1. CsHgN3O6 in R3, -4.5% biaxial strain in the (0001) plane: PET-OMat-S (machine-learned potential) strain-induced change in total energy 7.769 meV atom⁻¹, mean in-plane stress (negative in compression) -1.734 GPa
2. Mg₁₄Si₅O₂₄ in Pbam, (001) biaxial strain, ε = -1%: PET-MAD-S 1.6+D3(BJ) (machine-learned potential) strain-induced change in total energy 2.168 meV atom⁻¹, mean in-plane stress (negative in compression) -3.667 GPa
3. In₅BAs₆ in Pm, (001) biaxial strain, ε = +1%: r2SCAN strain-induced change in total energy 1.912 meV atom⁻¹, mean in-plane stress (negative in compression) 1.226 GPa
4. VNa₂S₂F in C2/m, applied [010]–[100] shear of +1.12%: MACE-MPA-0 (machine-learned potential) strain-induced change in total energy 0.182 meV atom⁻¹, τ 0.323 GPa
5. SnMg₆O₈ in Fm3̄m, (001) biaxial strain, ε = +1.5%: rigid-ion Morse (force field) strain-induced change in total energy 3.137 meV atom⁻¹, mean in-plane stress (negative in compression) 3.041 GPa
6. SiGe3N4O2 in P1, +4.5% biaxial strain in the (001) plane, other dimensions held: SevenNet-0 (machine-learned potential) strain-induced change in total energy 39.98 meV atom⁻¹, mean in-plane stress (negative in compression) 10.11 GPa
7. NiCoMn₅ in R3m, (0001) biaxial strain, ε = -1%: PET-OMAD-S (machine-learned potential) strain-induced change in total energy 3.562 meV atom⁻¹, mean in-plane stress (negative in compression) -5.724 GPa
8. ordered AlP₀.₂Sb₀.₈ in R3m, +1.5% equibiaxial strain in (0001), other strain components zero: PET-MAD-S 1.6+D3(BJ) (machine-learned potential) strain-induced change in total energy 5.239 meV atom⁻¹, mean in-plane stress (negative in compression) 1.960 GPa
9. α-Bi₂SeO₅ in Aem2, (010) biaxial strain, ε = +1.5%: PET-OMat-S+D3(BJ) (machine-learned potential) strain-induced change in total energy 2.107 meV atom⁻¹, mean in-plane stress (negative in compression) 1.346 GPa
10. SnCu₂Pd₂ in C2/m, +3% equibiaxial strain in (001), other strain components zero: PET-OMat-S (machine-learned potential) strain-induced change in total energy 23.14 meV atom⁻¹, mean in-plane stress (negative in compression) 7.518 GPa
11. WC-type RuB, -1.6% axial strain in the [112̄0] direction: PET-OMAD-S (machine-learned potential) strain-induced change in total energy 3.556 meV atom⁻¹, uniaxial stress (tension positive) -7.148 GPa
12. hexagonal diamond Si in P63/mmc, -2.4% biaxial strain in the (11-20) plane: PET-OMat-S (machine-learned potential) strain-induced change in total energy 15.07 meV atom⁻¹, mean in-plane stress (negative in compression) -4.915 GPa
13. Sr2AgHgBi2 in P3m1, -0.75% biaxial strain in the (0001) plane: MACE-MPA-0 (machine-learned potential) strain-induced change in total energy 0.472 meV atom⁻¹, mean in-plane stress (negative in compression) -0.317 GPa
14. Hf2SnS5Se in P3m1, +3% biaxial strain in the (0001) plane, other dimensions held: PET-OMat-S+D3(BJ) (machine-learned potential) strain-induced change in total energy 19.99 meV atom⁻¹, mean in-plane stress (negative in compression) 4.439 GPa
15. Ta₂TiGe₆ in C222, +1.6% axial strain in the [001] direction: r2SCAN (remark: doubtful) strain-induced change in total energy 4.120 meV atom⁻¹
16. PtCoO2 in R-3m, +3.38% shear strain between [1-100] and [0001]: MACE-MPA-0 (machine-learned potential) strain-induced change in total energy 2.045 meV atom⁻¹, τ 1.815 GPa
17. 21H-SiC in P3m1, (0001) biaxial strain, ε = +1%: Vashishta (force field) strain-induced change in total energy 2.835 meV atom⁻¹, mean in-plane stress (negative in compression) 4.320 GPa
18. Hf8Ni4As3P in Cm, +0.75% biaxial strain in the (001) plane: SevenNet-l3i5 (machine-learned potential) strain-induced change in total energy 0.909 meV atom⁻¹, mean in-plane stress (negative in compression) 1.137 GPa
19. cristobalite-type GeO₂ in P4₁2₁2, (100) biaxial strain, ε = +1.6%: MACE-MPA-0+D3(BJ) (machine-learned potential) strain-induced change in total energy 1.277 meV atom⁻¹, mean in-plane stress (negative in compression) 0.826 GPa
20. Ga₅FeTa in P4/mmm, (001) biaxial strain, ε = -1.5%: r2SCAN strain-induced change in total energy 4.055 meV atom⁻¹, mean in-plane stress (negative in compression) -3.042 GPa
21. LaPS in Pnma, uniaxial [100] strain of +3%, laterally clamped: PET-MAD-S 1.6 (machine-learned potential) strain-induced change in total energy 7.493 meV atom⁻¹, uniaxial stress (tension positive) 3.243 GPa
22. TaLaBa₂O₆ in R3̄, +0.75% axial strain in the [11̄00] direction: BEEF-vdW strain-induced change in total energy -0.321 meV atom⁻¹, uniaxial stress (tension positive) 0.561 GPa
23. Cu₃Ni₂Co₂ in Imm2, -1.5% axial strain in the [001] direction: MACE-MPA-0 (machine-learned potential) strain-induced change in total energy 1.873 meV atom⁻¹, uniaxial stress (tension positive) -3.619 GPa
24. NiPd₄Co₅ in P3m1, uniaxial [11̄00] strain of +2%, laterally clamped: PET-OMat-S (machine-learned potential) strain-induced change in total energy 4.257 meV atom⁻¹, uniaxial stress (tension positive) 5.196 GPa